Computed values

An O vacancy holding two H (charge +1; as H2; the missing O was bonded to 3 Ga; nearest metals Ga at 1.7 Å, Ga at 2.6 Å, Ga at 2.8 Å, Ga at 2.9 Å and Ga at 3.4 Å) in gallium zinc oxide (amorphous, 5 Ga per 1 Zn) was studied in HSE (remark: not checked against measurements; a learned potential made the glass), where its energy above the average of the two neighbouring charge states (positive values indicate a form that is never stable) equals 1.34 eV.
An O vacancy (charge +1; the missing O was bonded to 2 Ga and 1 Zn; nearest metals Ga at 1.4 Å, Ga at 1.8 Å, Zn at 2.6 Å, Ga at 3.5 Å and Zn at 3.6 Å) in gallium zinc oxide (amorphous, 2 Ga per 1 Zn) was studied in HSE (remark: not checked against measurements; a learned potential made the glass), where its energy above the average of the two neighbouring charge states (positive values indicate a form that is never stable) equals 1.55 eV.